Calculations on monoclinic CuNb₂O₆ (P2₁/c, no. 14) with r2SCAN yield a mean Bader charge (Cu) of 1.32 e, a mean Bader charge (Nb) of 2.84 e and a mean Bader charge (O) of -1.17 e. Calculations on AlRh₆Ti₅ (Immm, no. 71) with r2SCAN yield a nearest neighbours (Rh–Al) of 2.58 Å and a nearest neighbours (Ti–Rh) of 2.62 Å. With r2SCAN+U+rVV10, we obtain for Cl₅CoKPb (C2/c, no. 15) an electrons per atom (filled shells, K 3p) of 6.0, a band centre from the valence band top (filled shells, K 3p) of -12.06 eV, an electrons per atom (filled shells, Pb 6s) of 2.0, a band centre from the valence band top (filled shells, Pb 6s) of -5.91 eV, an electrons per atom (filled shells, Pb 6p) of 1.2 and an electrons per atom (filled shells, Co 3d) of 7.2. Calculations on FeN₂Ti₄ (Cmcm, no. 63) with r2SCAN yield a mean interband ε2 from 800 to 2500 nm of 31. With r2SCAN+U, we obtain for Fe2O(CO3)2 (P21/c) a nearest neighbours (C–O) of 1.28 Å and a nearest neighbours (Fe–O) of 1.77 Å. Calculations on AuBaN (C2/m, no. 12) with r2SCAN+rVV10 yield a quadrupole coupling size (N) of 0.875 MHz and a highest NQR line (N) of 0.714 MHz. Calculations on PdSe₄Te (C2/m, no. 12) with r2SCAN+rVV10 yield an elastic constant (C46) of 17.8 GPa. Calculations on La₂LiP₃Rh₄ (P4̄m2, no. 115) with r2SCAN yield a permittivity at 633 nm (ε1) of 4.3 and a permittivity at 633 nm (ε2) of 14. With r2SCAN, we obtain for EuPd₂ (Fd3̄m, no. 227) a nearest neighbours (Pd–Pd) of 2.74 Å and a nearest neighbours (Eu–Pd) of 3.22 Å. Calculations on Ti2Rh2In (P4/mbm) with r2SCAN yield a bulk modulus of 165 GPa. With r2SCAN, we obtain for Al₉Au₂Ba₃ (Immm, no. 71) a bulk modulus of 51 GPa. Calculations on Ag₂CsK₃Sb₂ (Pm, no. 6) with r2SCAN+rVV10 yield a volume of 35.4 Å³ per atom.